Computed values

At the PBEsol level, hexagonal K6MnO4 in P6_3mc (ferromagnetically ordered) shows a magnetization M of 0.45 μB/atom.